reaction Ru(acac)2(CO)2(g) + AlH(CH3)2(g) → RuAl(s) + 2 CHCCCH(g) + 6 CO(g) + 17/2 H2(g), acac: acetylacetonate by optB88-vdW//rev-vdW-DF2 (remark: this method missed its lab check, putting depositions too far uphill) -> electronic reaction energy 16.52 eV, reaction free energy with each gas at 1 bar (200 °C) 4.84 eV, reaction free energy with each gas at 1 bar (300 °C) 2.85 eV, reaction free energy with each gas at 1 bar (400 °C) 0.85 eV
single Si vacancy in the near-interface region of Al₂O₃ on (001)-oriented Si, 1.8 Å into the Si from interface 2, the lower (001) face of Si against Al2O3, at a site bonded to 4 Si by HSE06 hybrid DFT (remark: one site in one model; a nearby site is lower; a lower state of another sort isn't counted; includes a wider rearrangement of the stack; the carrier is trapped on other atoms nearby; this method missed its lab check) -> vertical level above valence band of Si (charge -2 to -1) 0.73 eV, relaxation energy after the vertical transition (charge -2 to -1) 0.40 eV, mass-weighted displacement ΔQ between the charge states (-1/-2) 2.8 amu^½ Å
NH₂/NH-terminated β-Si₃N₄(0001) (6.0 NH₂/nm², 6.0 NH/nm²), etch step (*N)2Si(OH)2 + HF(g) → (*N)SiF(OH)2 + *NH (HF breaking the Si-N back bond; once the site has reacted with 1 H2O; the site also has a dative bond to *NH2), 1.50 nm² cell by r2SCAN+rVV10 (remark: not checked against measurements; includes the relief of any strain from the step before; other bonds change too) -> reaction energy (from the separated reactants to the product) -1.98 eV
exchange reaction MoH₂Cl₂(g) + BH₃(g) → MoH₃Cl(g) + BH₂Cl(g) by ωB97M-V//ωB97X-D3(BJ) (remark: not checked against measurements; the saddle lies below the separated products) -> activation enthalpy at 298 K (from separated reactants, triplet path) -32.0 kJ/mol